First-principles data

Ba2SrTaO6 (space group I4/m) was studied in HSE06, where its calculated band gap equals 0.28 eV.

Within r²SCAN, VW2MoB6 (space group Amm2) is found to have a volume of 9.1 Å³/atom.

Within r2SCAN+D3, BaHfSe3 (space group Pnma) is found to have a volume of 27.6 Å³/atom.

KGa(CN2)2 (space group C2/m) was studied in r²SCAN, where its density equals 2.93 g/cm³, its energy above competing phases equals 105 meV/atom and its cohesive energy equals 5.01 eV/atom.

GdPd4 (space group I4/m) was studied in r²SCAN (remark: the crystal is unstable), where its energy to give off solid Gd equals 2.61 eV per atom.

W4MoGaB2 (space group I4/mcm) was studied in r²SCAN, where its density equals 14.91 g/cm³, its energy above competing phases equals 64 meV/atom, its cohesive energy equals 6.78 eV/atom and its states at Fermi level equals 0.46 per eV per atom.

Within PBE, Co (cobalt) (space group P63/mmc) is found to have a largest atomic moment of 1.72 μB, a magnetisation of 1.74 T, a size of the spin polarisation at Fermi level of 70 % and a lead of parallel spins over the best other order of 45 meV per magnetic atom. Measurements on Co (hcp, P63/mmc) find a saturation magnetisation of 1.81 T. Measurements on Co (phase not stated) find an ordered moment of 1.71 μB (for Co, spin moment, 3d plus 4s, neutron diffraction).

Cs2KRhF6 (space group Fm-3m) was studied in r²SCAN, where its density equals 4.66 g/cm³, its energy above competing phases equals -43 meV/atom and its cohesive energy equals 3.96 eV/atom. When Cs2KRhF6 (Fm-3m) is measured, the density is 4.59 g/cm³ (elpasolite, powder).

Hf3AuN (space group Pm-3m) was studied in PBE, where its net magnetic moment equals 0.00 μB/atom.

TlInO2F2 (space group Fdd2) was studied in HSE06, where its calculated least direct gap equals 1.86 eV.

BaMo3S3 (space group P63/m) was studied in r²SCAN, where its shear modulus equals 34 GPa and its Young's modulus equals 87 GPa.

EuFe2As2 (space group I4/mmm) was studied in PBE, where its density equals 8.07 g/cm³, its energy above competing phases equals -29 meV/atom, its cohesive energy equals 4.13 eV/atom and its states at Fermi level equals 0.74 per eV per atom.